Simulation summary

compound; system; method; remark; result
γ-InSe (R3m) with 2 % of the In atoms substituted by Cd, i.e. 3.4×10²⁰ Cd per cm³; bulk layered crystal, periodic array of neutral dopants, site beside 3 Se and 1 In (in its layer's upper half, along z), at the undoped r2SCAN+rVV10 lattice, a competing form, moved to the site beside 3 Se and 1 In (in its layer's lower half, along z), site symmetry 3m; r2SCAN+rVV10; not checked against measurements; "energy relative to the preferred form with site symmetry 3m 0.00 eV; mean nearest-neighbor distance of Cd 2.686 Å; shortest nearest-neighbor distance of Cd 2.666 Å; longest nearest-neighbor distance of Cd 2.747 Å; displacement of Cd from the lattice site 0.08 Å"
3C-SiC (F-43m) containing 3.0×10²¹ cm⁻³ of substitutional S_Si (6.25% of the Si sublattice); periodic array of neutral dopants, at the undoped r2SCAN lattice, a competing form, site symmetry -43m; r2SCAN; not checked against measurements; "energy relative to the preferred form with site symmetry 3m 0.30 eV; mean nearest-neighbor distance of S 1.828 Å; displacement of S from the lattice site 0.00 Å"